Calculated properties

r2SCAN predicts that a (10-10) slab of ScTe (P6₃/mmc, No. 194) has an E_vac − E_F of 3.5 eV.
r2SCAN gives ThHfN2 (R-3m) an elongation of the equilibrium crystal habit of 1.03, an equilibrium morphology flatness of 1, a Wulff area fraction of the main facet family of 86 %, a mean surface energy of the equilibrium morphology of 1.487 J m⁻² and an energy of formation for a particle 5 nanometres in size of -1.614 eV atom⁻¹.
r2SCANh predicts that Mg₂CdZnS₄ (I-42m, No. 121) has an E_f of -1.3 eV atom⁻¹.
HSE06 predicts that LiCa2CuN2 (P42/mnm) has a calculated E_gap of 2.1 eV.
HSE06 gives Cu₂Al₂TeS₃ (C2, No. 5) a calculated lowest direct bandgap of 2.38 eV.
r2SCAN gives Pb8Zr5Ti3O24 (Pm) an E_f of -2.6 eV atom⁻¹.
the study of adsorption in HSE06+D4 (starting from r2SCAN's structures) gives a (001) slab of natisite-type Na₂TiGeO₅ (remark: at this coverage) an OH adsorption energy (HSE06+D4) of 2.632 eV.
r2SCAN+rVV10 predicts that KNaAg₂GeS₄ (F222, No. 22) (elements: Ag and Na) has a formation energy E_f of the most favorable Ag–Na swap defect of 0.53 eV.
r2SCAN predicts that the (211) surface of CeIn3 (Pm-3m) has a surface energy σ of 0.9 J m⁻².
r2SCAN gives a (114) slab of Sc₃Cu₄Ga₄ (Immm, No. 71) a surface energy σ of 1.4 J m⁻².
r2SCAN gives a (111) slab of thiospinel MnCr₂S₄ (remark: on (111), O next to Cr, H to S) an adsorption energy ΔE_ads of H₂O dissociated into neighboring fragments, calculated with r2SCAN of -0.97 eV.
an independent-particle absorption spectrum (r2SCAN+U, shifted to HSE06's gap) predicts that CaMnGeO₄ (Pnma, No. 62) (gap: HSE06, wavelength: 589, thickness: 500) has a calculated energy of the absorption threshold above the fundamental gap of 0.82 eV, an index of refraction at 589 nm of 1.80 and a birefringence at 589 nm of 0.063.